Calculated properties

1. MgSrSi (Pnma, no. 62), (001) surface, terminated by Sr over Si: r²SCAN tensile surface stress averaged over directions 0.7 N/m
2. Zr4O (R-3), (10-11) surface, ending in half a plane of O over Zr, Zr, Zr and O: r²SCAN tensile surface stress averaged over directions 1.6 N/m